Computed values

Within r2SCAN, K2PbO3 (Cmc21, No. 36) is found to have a maximum thickness-shear electromechanical coupling coefficient k² of 12.7 %, a largest effective transverse piezoelectric coefficient of a clamped film of 0.63 C m⁻² and a max. energy harvesting FoM of 4.2 GPa.
Nb2Ru3Sn2 (R3m, No. 160) was studied in r2SCAN, where its maximum thickness-shear electromechanical coupling coefficient k² equals 3.7 %, its largest effective transverse piezoelectric coefficient of a clamped film equals 2.02 C m⁻² and its max. energy harvesting FoM equals 7.6 GPa.
Within r²SCAN+rVV10 and PBEsol+U, Ag2MnGeSe4 (Pmn21) is found to have a maximum thickness-shear electromechanical coupling coefficient k² of 2.0 %, a largest effective transverse piezoelectric coefficient of a clamped film of 0.28 C m⁻² and a max. energy harvesting FoM of 0.79 GPa.
Within r2SCAN, AgAuAl2O4 (P-6m2, No. 187) is found to have a maximum thickness-shear electromechanical coupling coefficient k² of 0.0 %, a largest effective transverse piezoelectric coefficient of a clamped film of 0.05 C m⁻² and a max. energy harvesting FoM of 0.03 GPa.
Mg2ZnCrN4 (I-42m, No. 121) was studied in r2SCAN, where its maximum thickness-shear electromechanical coupling coefficient k² equals 3.2 %, its largest effective transverse piezoelectric coefficient of a clamped film equals 0.61 C m⁻² and its max. energy harvesting FoM equals 3.0 GPa.
Ba2Cu2SeSF2 (P4mm, No. 99) was studied in r2SCAN, where its maximum thickness-shear electromechanical coupling coefficient k² equals 0.1 %, its largest effective transverse piezoelectric coefficient of a clamped film equals 0.05 C m⁻² and its max. energy harvesting FoM equals 0.02 GPa.
Within r²SCAN+rVV10 and r²SCAN, Ag2CdSnS4 (Pc) is found to have a maximum thickness-shear electromechanical coupling coefficient k² of 7.3 %, a largest effective transverse piezoelectric coefficient of a clamped film of 0.53 C m⁻² and a max. energy harvesting FoM of 3.2 GPa.
CdZn3S4 (P-43m, No. 215) was studied in r2SCAN, where its maximum thickness-shear electromechanical coupling coefficient k² equals 1.1 %, its largest effective transverse piezoelectric coefficient of a clamped film equals 0.18 C m⁻² and its max. energy harvesting FoM equals 0.4 GPa.